{"formula": "4H-carborundum", "sg": "P63mc, No. 186", "case": "sodium substitutional on carbon, 4H, Na on the C(h) site, off-center (interstitial–vacancy-like), q = +2, 1 unpaired electron, 1×10²⁰ cm⁻³, no free-carrier scattering, T = 300 K, RTA", "xc": "r²SCAN + T-matrix and Boltzmann transport", "remark": "this method missed its lab check on dopants that give free carriers; the defect's scattering is probably a little low; leaves out scattering by the defect's spin or reorientation; may not be converged in the phonon mesh", "phonon frequency at 50% thermal conductivity accumulation [THz]": 2.4, "MFP below which phonons contribute 50% of the lattice thermal conductivity [nm]": 1200}
{"formula": "wurtzite GaN", "sg": "P63mc", "case": "interstitial As, charge +3, no free-carrier scattering, 1e20 defects/cm³, 300 K, relaxation-time approximation", "xc": "PBEsol (partly with r²SCAN force constants) + T-matrix and Boltzmann transport", "remark": "the same calculation in r2SCAN missed its lab check on dopants that give free carriers; the defect's scattering is probably a little low; rough, as an atom is too loosely held to be harmonic", "phonon frequency at 50% thermal conductivity accumulation [THz]": 1.8, "MFP below which phonons contribute 50% of the lattice thermal conductivity [nm]": 590}
{"formula": "monoclinic hafnium(IV) oxide", "case": "boron substitutional on hafnium, BTE-RTA, T = 300 K, n_def = 1 × 10^20 cm^-3, charge q = +3, B relaxed into a vacancy–B_i-like complex, phonon–electron scattering omitted", "xc": "HSE06 (partly with r²SCAN force constants) + T-matrix and Boltzmann transport", "remark": "the same calculation in r2SCAN missed its lab check on dopants that give free carriers; the defect's scattering is probably a little low; the host's anharmonic force constants fit less well than usual", "phonon frequency at 50% thermal conductivity accumulation [THz]": 2.0, "MFP below which phonons contribute 50% of the lattice thermal conductivity [nm]": 32}
{"formula": "ZnInGaO4 (IGZO)", "sg": "R3m, No. 160", "case": "cerium substitutional on zinc, ordered model, q = +2, n_def = 1×10²⁰ cm⁻³, T = 300 K, BTE-RTA without phonon-carrier scattering", "xc": "r²SCAN + T-matrix and Boltzmann transport", "remark": "this method missed its lab check on dopants that give free carriers; the defect's scattering is probably a little low; the real, disordered material conducts heat much less well", "phonon frequency at 50% thermal conductivity accumulation [THz]": 1.5, "MFP below which phonons contribute 50% of the lattice thermal conductivity [nm]": 71}
{"formula": "zinc-blende ZnSe", "sg": "F-43m, No. 216", "case": "carbon substitutional on zinc, neutral defects, 1 × 10²⁰ cm⁻³, 300 K, RTA", "xc": "HSE06 (partly with r²SCAN force constants) + T-matrix and Boltzmann transport", "remark": "the same calculation in r2SCAN missed its lab check; from a small supercell, whose images affect the defect strongly", "phonon frequency at 50% thermal conductivity accumulation [THz]": 1.8, "MFP below which phonons contribute 50% of the lattice thermal conductivity [nm]": 42}
{"formula": "diamond (carbon)", "case": "substitutional iron atom, 1 × 10²⁰ cm⁻³ defects in the +1 charge state, 1 unpaired electron each, at 300 K in the relaxation time approximation, excluding scattering by free carriers", "xc": "r²SCAN + T-matrix and Boltzmann transport", "remark": "this method missed its lab check on dopants that give free carriers; leaves out scattering by the defect's spin or reorientation", "phonon frequency at 50% thermal conductivity accumulation [THz]": 9.8, "MFP below which phonons contribute 50% of the lattice thermal conductivity [nm]": 260}
{"formula": "B3 aluminium arsenide", "case": "germanium substitutional on arsenic, 300 K, defect conc. 1E20/cm3, q = +1, 2 unpaired e⁻, relaxation-time approx., excl. free-carrier scattering", "xc": "HSE06 (partly with r²SCAN force constants) + T-matrix and Boltzmann transport", "remark": "the same calculation in r2SCAN missed its lab check on dopants that give free carriers; the defect's scattering is probably a little low; leaves out scattering by the defect's spin or reorientation; rough, as its electronic state depends on the k-points", "phonon frequency at 50% thermal conductivity accumulation [THz]": 1.6, "MFP below which phonons contribute 50% of the lattice thermal conductivity [nm]": 220}
{"formula": "c-boron monophosphide", "case": "aluminum at an interstitial site, 1 × 10²⁰ cm⁻³ defects in the +2 charge state, 1 unpaired electron each, at 300 K in the relaxation time approximation, excluding scattering by free carriers", "xc": "HSE06 (partly with r²SCAN force constants) + T-matrix and Boltzmann transport", "remark": "the same calculation in r2SCAN missed its lab check on dopants that give free carriers; leaves out scattering by the defect's spin or reorientation; from a small supercell, whose images affect the defect strongly; the force constants are rough", "phonon frequency at 50% thermal conductivity accumulation [THz]": 3.6, "MFP below which phonons contribute 50% of the lattice thermal conductivity [nm]": 1000}
{"formula": "wurtzite ZnO", "sg": "P63mc", "case": "interstitial Na, charge +1, no free-carrier scattering, 1e20 defects/cm³, 300 K, relaxation-time approximation", "xc": "PBEsol (partly with r²SCAN force constants) + T-matrix and Boltzmann transport", "remark": "the same calculation in r2SCAN missed its lab check on dopants that give free carriers; the defect's scattering is probably a little low", "phonon frequency at 50% thermal conductivity accumulation [THz]": 1.7, "MFP below which phonons contribute 50% of the lattice thermal conductivity [nm]": 170}
{"formula": "zinc-blende InP", "sg": "F-43m", "case": "Cr on In's site, neutral, 3 unpaired electrons, 1e20 defects/cm³, 300 K, relaxation-time approximation", "xc": "HSE06 (partly with r²SCAN force constants) + T-matrix and Boltzmann transport", "remark": "the same calculation in r2SCAN missed its lab check; leaves out scattering by the defect's spin or reorientation; rough, as its electronic state depends on the k-points; rough, as an atom is too loosely held to be harmonic", "phonon frequency at 50% thermal conductivity accumulation [THz]": 2.2, "MFP below which phonons contribute 50% of the lattice thermal conductivity [nm]": 40}
{"formula": "bixbyite In2O3", "sg": "Ia-3", "case": "Si on O's site, charge +4, Si relaxed off the site, like an interstitial beside a vacancy, no free-carrier scattering, 1e20 defects/cm³, 300 K, relaxation-time approximation", "xc": "HSE06 (partly with r²SCAN force constants) + T-matrix and Boltzmann transport", "remark": "the same calculation in r2SCAN missed its lab check on dopants that give free carriers; the defect's scattering is probably a little low", "phonon frequency at 50% thermal conductivity accumulation [THz]": 1.2, "MFP below which phonons contribute 50% of the lattice thermal conductivity [nm]": 96}
{"formula": "beta-Si3N4", "sg": "P63/m", "case": "interstitial Zn, neutral, 1e20 defects/cm³, 300 K, relaxation-time approximation", "xc": "PBEsol (partly with r²SCAN force constants) + T-matrix and Boltzmann transport", "remark": "the same calculation in r2SCAN missed its lab check; this method makes the pure crystal's conductivity far too high; rough, as an atom is too loosely held to be harmonic", "phonon frequency at 50% thermal conductivity accumulation [THz]": 4.1, "MFP below which phonons contribute 50% of the lattice thermal conductivity [nm]": 160}
{"formula": "zinc-blende gallium monophosphide", "case": "arsenic at an interstitial site, -1 charge state, 1 × 10²⁰ defects per cm³, at 300 K within the relaxation time approximation, excluding scattering by free carriers", "xc": "r²SCAN + T-matrix and Boltzmann transport", "remark": "this method missed its lab check on dopants that give free carriers; the defect's scattering is probably a little low", "phonon frequency at 50% thermal conductivity accumulation [THz]": 1.2, "MFP below which phonons contribute 50% of the lattice thermal conductivity [nm]": 230}
{"formula": "ZB gallium monoarsenide", "case": "zirconium substitutional on gallium, RTA solution at 300 K, charge-neutral centers with 1 unpaired electron, N_def = 1×10^20 cm^-3", "xc": "HSE06 (partly with r²SCAN force constants) + T-matrix and Boltzmann transport", "remark": "the same calculation in r2SCAN missed its lab check; leaves out scattering by the defect's spin or reorientation; from a small supercell, whose images affect the defect strongly", "phonon frequency at 50% thermal conductivity accumulation [THz]": 2.5, "MFP below which phonons contribute 50% of the lattice thermal conductivity [nm]": 80}